Computed values

CH3CH(CH3)OH(ads) → CH3CH(CH2)OH(ads) + H(ads) on Ru(0001) with 1.3 nm⁻² of preadsorbed 2,4-dimethylpentadienyl (1.59 nm² cell, dmpd: 2,4-dimethylpentadienyl) was studied in RPBE//rev-vdW-DF2 (remark: the reactant is unbound in this method, so this means little), where its activation barrier from the adsorbed reactant equals 1.10 eV.

the reaction Ir(cyclo[CH2CH2CHCHCH2CHCHCH])(Cp)* → Ir(Cp)* + cyclo[CH2CH2CHCHCH2CHCHCH]* on Ir(100) was studied in RPBE//rev-vdW-DF2 (remark: an adsorbate's ring lies on the surface, and has nearly left its metal; a much lower path may exist; an earlier saddle may be higher), where its activation barrier from the adsorbed reactant equals 1.30 eV.